First-principles data

hexagonal intermetallic SrMg₃Pd₂ (P6/mmm, hexagonal) by r²SCAN => density of states at the Fermi level 0.50 per eV per atom
tetragonal strontium manganese carbide SrMn₂C₂ (I4/mmm, tetragonal) by r²SCAN => density of states at the Fermi level 0.26 per eV per atom
orthorhombic intermetallic Hf₅Co₆Al (Immm, orthorhombic) by r²SCAN => density of states at the Fermi level 0.32 per eV per atom
tetragonal PdSrBN (P4/nmm, tetragonal) by r²SCAN => density of states at the Fermi level 0.048 per eV per atom
Y4Ni2Zn3 (P2/m) by r²SCAN => density of states at the Fermi level 0.63 per eV per atom
monoclinic Sn₄PTe₂Se (P2/m, monoclinic) by r2SCAN+rVV10 => density of states at the Fermi level 0.31 per eV per atom
tetragonal Eu₄As₂O (I4/mmm, tetragonal) by r2SCAN+rVV10 => density of states at the Fermi level 0.088 per eV per atom
V2IrPd (Pmmn) by r²SCAN => density of states at the Fermi level 0.67 per eV per atom
cubic Au₄GeBi (F4̄3m, cubic) by r²SCAN => density of states at the Fermi level 0.39 per eV per atom
orthorhombic intermetallic NiRu₃Al₄ (Pmmm, orthorhombic) by r²SCAN => density of states at the Fermi level 0.49 per eV per atom
chalcopyrite SnCdAs₂ by r2SCAN+rVV10 => density of states at the Fermi level 0.001 per eV per atom
monoclinic AuSb₃S (P2₁/m, monoclinic) by r2SCAN+rVV10 => density of states at the Fermi level 0.16 per eV per atom
rhombohedral Pd₆Ba₂SbAs (R3̄m, rhombohedral) by r²SCAN => density of states at the Fermi level 0.52 per eV per atom
orthorhombic intermetallic NiCu₅Zn₆ (Immm, orthorhombic) by r²SCAN => density of states at the Fermi level 0.27 per eV per atom
hexagonal Hf₄SiC₂As (P6̄m2, hexagonal) by r²SCAN => density of states at the Fermi level 0.31 per eV per atom
TiNbSi2As2 (P4mm) by r²SCAN => density of states at the Fermi level 0.31 per eV per atom
monoclinic yttrium indium telluride Y₄In₃Te₈ (C2/m, monoclinic) by r2SCAN+rVV10 => density of states at the Fermi level 0.47 per eV per atom
Mg2Rh4InGe (P4/mmm) by r²SCAN => density of states at the Fermi level 0.20 per eV per atom
tetragonal intermetallic Zr₂Nb₂Au (I4/mmm, tetragonal) by r²SCAN => density of states at the Fermi level 0.83 per eV per atom
triclinic nickel boride Ni₂B (P1̄, triclinic) by r²SCAN => density of states at the Fermi level 0.45 per eV per atom
orthorhombic nickel rhodium selenide NiRh₂Se₂ (Ibam, orthorhombic) by r²SCAN => density of states at the Fermi level 0.39 per eV per atom
monoclinic PtY₄PTe₂ (P2/m, monoclinic) by r2SCAN+rVV10 => density of states at the Fermi level 0.56 per eV per atom
monoclinic silver gold germanide Ag₈Au₄Ge (Pm, monoclinic) by r²SCAN => density of states at the Fermi level 0.26 per eV per atom
orthorhombic Cu₂GeTe₃ (Imm2, orthorhombic) by r2SCAN+rVV10 => density of states at the Fermi level 0.15 per eV per atom
monoclinic calcium plutonium tantalum nitride Ca₃Pu₂TaN₆ (C2/m, monoclinic) by r²SCAN => density of states at the Fermi level 0.34 per eV per atom
rhombohedral nickel manganese selenide Ni₃MnSe₈ (R3̄m, rhombohedral) by r2SCAN+rVV10 => density of states at the Fermi level 0.35 per eV per atom
triclinic intermetallic La₃PtAg (P1̄, triclinic) by r²SCAN => density of states at the Fermi level 0.88 per eV per atom
orthorhombic calcium magnesium antimonide CaMg₁₄Sb (Amm2, orthorhombic) by r²SCAN => density of states at the Fermi level 0.38 per eV per atom
tetragonal SnPdRhSrSb (P4/nmm, tetragonal) by r²SCAN => density of states at the Fermi level 0.44 per eV per atom
Pd3PtSe8 (R-3m) by r2SCAN+rVV10 => density of states at the Fermi level 0.17 per eV per atom
orthorhombic intermetallic Y₃Sc₂Al₃ (Immm, orthorhombic) by r²SCAN => density of states at the Fermi level 0.65 per eV per atom
tetragonal intermetallic WNiRhPt (I4̄m2, tetragonal) by r²SCAN => density of states at the Fermi level 0.55 per eV per atom